Simulation summary

Calculations on Si7Ge2Sn5 [R3m] (at 1 GPa) with HSE06 yield a calculated smallest direct gap of 0.445 eV.

Calculations on Ti₄Co₃IrP₄ [P4̄3m] (using the Ti₄Co₃IrAs₄ cell parameters) with RS-DDH yield a calculated smallest direct gap of 1.233 eV and a median energy of optical transitions of 3.502 eV.

Calculations on Si₂CN₄ [Aea2] (ε_biax = -3% in the (010) plane) with DD-r²SCANH yield a calculated smallest direct gap of 7.240 eV.

Calculations on Mg2SbN3 [C2/c] with HSE06 yield a calculated smallest direct gap of 2.707 eV.

Calculations on AgBC₄N₄ [P4̄3m] (ε_biax = +0.8% in the (001) plane) with HSE12 yield a calculated smallest direct gap of 6.657 eV and a median energy of optical transitions of 10.37 eV.

Calculations on GeH₃Br [Cmc2₁] with HSE06+D3 yield a calculated smallest direct gap of 5.521 eV.

With HSE06, we obtain for ordered Hg₀.₄Zn₀.₆S₀.₂Te₀.₈ [R3m] a calculated smallest direct gap of 0.464 eV.

With HSEsol, we obtain for ScInSe₃ [R3m] (using the YInSe₃ cell parameters) a calculated smallest direct gap of 1.416 eV.

With HSE06+D3, we obtain for C₂H₄N₂S₂ [P2₁/c] a calculated smallest direct gap of 3.288 eV.

Calculations on ZnTiF₆ [Fm3̄m] with TASK yield a calculated smallest direct gap of 5.115 eV.

Calculations on W2Mo2SeTe7 [P3m1] (-1% uniaxial strain along [1-100]) with GW (G0W0@r²SCAN) yield a calculated smallest direct gap of 0.886 eV.

With HSE06, we obtain for MgCdZnPbS₄ [I4̄] (using the MgCdZnHgS₄ cell parameters) a calculated smallest direct gap of 2.955 eV.

Calculations on CsGeTaS₅ [P1̄] (3 GPa) with PBEsol yield a calculated smallest direct gap of 0.387 eV.

Calculations on C₆H₄BrNO [P2₁] (3 GPa) with r²SCAN+D3(BJ) yield a calculated smallest direct gap of 1.036 eV.

Calculations on Sc₂CS [R3̄m] with HSE06 (remark: doubtful) yield a calculated smallest direct gap of 1.140 eV.

With HSEsol+SOC, we obtain for Ti₃Pt₂NiGe₃ [P3m1] a calculated smallest direct gap of 1.667 eV and an orientationally averaged effective hole mass (harmonic average) of 0.741 m_e.

Calculations on Y3ScO6 [R-3] (+0.75% biaxial strain in the (10-10) plane) with PBEsol yield a calculated smallest direct gap of 4.481 eV.

Calculations on CAl₄Br₆O [R3m] (using the CAl₄Cl₆O cell parameters) with HSE06+D3(BJ) yield a calculated smallest direct gap of 2.957 eV.

Calculations on Be2Br3I [Cm] (on the lattice of Be2Cl3I) with r²SCAN+D3(BJ) yield a calculated smallest direct gap of 5.121 eV.

With PBEsol, we obtain for Ag₃LaGa₂O₆ [C2/m] (-1% [100] uniaxial strain) a calculated smallest direct gap of 1.056 eV.

With PBEsol, we obtain for ordered Sc₀.₅Ga₀.₅Y₃N₄ [P3m1] (using the ScIn₆GaN₈ cell parameters) a calculated smallest direct gap of 2.150 eV.

Calculations on AgIn4I5 [R-3m] with PBEsol0 yield a calculated smallest direct gap of 2.094 eV, a VRH shear modulus G of 4.86 GPa, an aggregate Young's modulus Y (VRH) of 13.53 GPa, a c11 of 24.08 GPa, a c12 of 18.64 GPa and a c13 of 18.84 GPa.

Calculations on Cd₂HgSe₃ [Imm2] with evGW0@r²SCAN yield a calculated smallest direct gap of 0.834 eV.

With rSCAN, we obtain for C₁₀H₈N₂ [P2₁/c] (+1% [001] uniaxial strain) a calculated smallest direct gap of 3.443 eV.

Calculations on Sr₂GeO₄ [Fddd] with HSEsol yield a calculated smallest direct gap of 5.176 eV.

With r²SCAN0, we obtain for Cd₂Pb₃Sn₃S₈ [Pmm2] (+1% [100] uniaxial strain) a calculated smallest direct gap of 0.905 eV.

With GW (G0W0@r²SCAN), we obtain for Ga₄BPAs₄ [Imm2] (ε_biax = +1% in the (100) plane) a calculated smallest direct gap of 0.881 eV.

Calculations on Li₂BaSiO₄ [I4̄2m] (+2% (100) biaxial strain, out-of-plane dimension fixed) with evGW@r²SCAN yield a calculated smallest direct gap of 7.761 eV and a median energy of optical transitions of 14.10 eV.

Calculations on CsAlS₂ [C2/c] (-0.75% [010] uniaxial strain) with HSE06 yield a calculated smallest direct gap of 4.529 eV, an orientationally averaged effective hole mass (harmonic average) of 1.933 m_e, a strain energy per atom of 0.118 meV per atom and a longitudinal stress in uniaxial tension (+) or compression (−) of -0.131 GPa.

With HSEsol, we obtain for La₃YSc₂O₉ [P3m1] (using the La₃YLu₂O₉ cell parameters) a calculated smallest direct gap of 4.986 eV.

As measured, unstrained GeO2 (hexagonal, quartz type, P3121) has a band gap of 6.6 eV. Calculations on α-quartz GeO2 [P3121] (-3% uniaxial strain along [0001], other dimensions held) with HSE06 yield a calculated smallest direct gap of 5.669 eV.

With LDA, we obtain for TlZnI₃ [C2/m] a calculated smallest direct gap of 2.547 eV.